DFT results

Formula  Symmetry  Method  Intensity reflection coefficient at 450 nm [%]  Intensity reflection coefficient at 550 nm [%]  Intensity reflection coefficient at 633 nm [%]  Intensity reflection coefficient at 650 nm [%]
Sn2TeSe2  Immm  r2SCAN+rVV10  44  44  45  44
Y3Pt2ZnIn3  P-62m  DFT (r2SCAN)  48  53  62  63
orthorhombic Co$_{5}$Fe$_{3}$  Fmmm, orthorhombic  DFT (r2SCAN)  54  53  53  53
rhombohedral CuPd$_{2}$Si$_{4}$  R$\bar{3}$m, rhombohedral  DFT (r2SCAN)  53  54  55  56
orthorhombic PdSc  Pnma, orthorhombic  DFT (r2SCAN)  38  50  55  55
Hf2ZnAl3  P63/mmc  DFT (r2SCAN)  53  53  55  56
tetragonal Zn$_{4}$IrRh$_{3}$  P4/mmm, tetragonal  DFT (r2SCAN)  49  43  44  47
orthorhombic NiFe$_{3}$B$_{2}$  Fmm2, orthorhombic  DFT (r2SCAN)  53  53  53  53
orthorhombic CoIr$_{2}$Si  Cmcm, orthorhombic  DFT (r2SCAN)  50  51  52  52
orthorhombic IrLaAs$_{2}$  Cmcm, orthorhombic  DFT (r2SCAN)  45  46  46  46
tetragonal ordered MnCo$_{2}$Ga$_{0.5}$Al$_{0.5}$  P4/mmm, tetragonal  DFT (r2SCAN)  56  48  45  45
orthorhombic Ga$_{9}$Ni$_{2}$Y$_{3}$  Immm, orthorhombic  DFT (r2SCAN)  53  55  55  55